Simulation summary

1. hydrogenation of iPr-amd by CH3CH2OH to HiPr-amd and CH3CH2O on cobalt (0001) (all species adsorbed), HiPr-amd: N,N'-diisopropylacetamidine, iPr-amd: N,N'-diisopropylacetamidinate: rev-vdW-DF2 (remark: this method missed its lab check) ΔE‡ from the separately adsorbed reactants 0.19 eV
2. cyclo[C(CHC)CHCHCHCHCH]* + O* → cyclo[C(CHC)CHCCHCHCH]* + OH* on Ru(10-11): r²SCAN+rVV10//rev-vdW-DF2 (remark: the same calculation in rev-vdW-DF2 missed its lab check; close to its periodic image, so may depend on the cell's size) ΔE‡ from the separately adsorbed reactants 1.93 eV
3. reaction Rh(acac)3* + H* → Rh(acac)2* + Hacac* on Rh(111), Hacac: acetylacetone (enol), acac: acetylacetonate: r²SCAN+rVV10//rev-vdW-DF2 (remark: the same calculation in rev-vdW-DF2 missed its lab check; the energy of spin polarization is rev-vdW-DF2's; only an estimate, as no saddle converged; the slab's lower magnetic state isn't used) ΔE‡ from the separately adsorbed reactants 1.55 eV
4. surface step MoO(OH)* + H* → MoO* + H2O* on the (321) face of molybdenum: r²SCAN+rVV10//rev-vdW-DF2 (remark: the same calculation in rev-vdW-DF2 missed its lab check; only an estimate, as no saddle converged) ΔE‡ from the separately adsorbed reactants 1.45 eV
5. elementary step AlH(CH3)2* + IrF6* → AlH(CH3)2F* + IrF5* on Al/Ir-terminated IrAl(110): r²SCAN+rVV10//rev-vdW-DF2 (remark: the same calculation in rev-vdW-DF2 missed its lab check; a bond is so stretched that an adsorbate may be little more than its pieces; the surface itself rearranges; the barrier may be far too high, as the path may not begin at the reactant's lowest pose; the saddle is mainly another motion than the bond's breaking; further bonds break past the saddle) ΔE‡ from the separately adsorbed reactants 0.75 eV
6. NH3* + F* → NH2* + HF* step on the (110) surface of RhAl with mixed Al/Rh termination: rev-vdW-DF2 (remark: this method missed its lab check; a lower minimum lies just before the saddle) ΔE‡ from the separately adsorbed reactants 1.06 eV
7. Al(C2H5)3Cl* + TiCl3* → Al(C2H5)2Cl* + Ti(C2H5)Cl3* step on the (110) surface of Al3Ti with Al termination: r²SCAN+rVV10//rev-vdW-DF2 (remark: the same calculation in rev-vdW-DF2 missed its lab check; may include the slab's own magnetism) ΔE‡ from the separately adsorbed reactants 0.42 eV
8. the reaction SiH4* + F* → SiH3* + HF* on Ru/Si-terminated CsCl-type RuSi(110): optB88-vdW//rev-vdW-DF2 (remark: the same calculation in rev-vdW-DF2 missed its lab check) ΔE‡ from the separately adsorbed reactants 1.38 eV